DFT results

r2SCAN+rVV10 predicts that a free-standing (001) film of 6 cation layers cut from polar orthorhombic (Pca21) HfO2 (polar axis c, in-plane lattice relaxed, with areas as cut, bare, faces named by its polarization as cut) (remark: this method missed its lab check; the film left that phase as it relaxed, and what it became depends on the search) has a relaxation of the metal-layer spacing d_1,2 compared with the bulk crystal (first layer on the positive side of the polarization) of 3.1 %, a relaxation of the metal-layer spacing d_2,3 compared with the bulk crystal (first layer on the positive side of the polarization) of 7.3 %, a relaxation of the metal-layer spacing d_3,4 compared with the bulk crystal (first layer on the positive side of the polarization) of 3.9 %, a relaxation of the metal-layer spacing d_4,5 compared with the bulk crystal (first layer on the positive side of the polarization) of 7.3 % and a relaxation of the metal-layer spacing d_5,6 compared with the bulk crystal (first layer on the positive side of the polarization) of 3.1 %.

r2SCAN+rVV10 predicts that an unsupported 2-cation-layer ZrO2 (001) slab cleaved from the centrosymmetric orthorhombic Pbcn phase (5.0 x 5.6 x 5.2 Å reference cell for hkl, uncovered surfaces) (remark: this method missed its lab check; the Pbcn crystal isn't quite a minimum; the film left that phase as it relaxed, and what it became depends on the search) has a cation interlayer relaxation Δd_1,2 vs. bulk (counted from the surface inward, top and bottom averaged) of 6.8 %.

r2SCAN+rVV10 predicts that a freestanding Hf0.5Zr0.5O2 membrane with (001) faces and 6 cation layers, derived from the polar oIII polymorph (Pca2_1) (polar axis c, Hf and Zr in alternate planes, with 1 × (O replaced by N on the positive face and O replaced by F on the negative face) per 26 Å² cell) (remark: not checked against measurements) has a relaxation of the metal-layer spacing d_1,2 compared with the bulk crystal (first layer on the positive side of the polarization) of -12.9 %, a relaxation of the metal-layer spacing d_2,3 compared with the bulk crystal (first layer on the positive side of the polarization) of 1.5 %, a relaxation of the metal-layer spacing d_3,4 compared with the bulk crystal (first layer on the positive side of the polarization) of -0.9 %, a relaxation of the metal-layer spacing d_4,5 compared with the bulk crystal (first layer on the positive side of the polarization) of 0.5 % and a relaxation of the metal-layer spacing d_5,6 compared with the bulk crystal (first layer on the positive side of the polarization) of -1.0 %.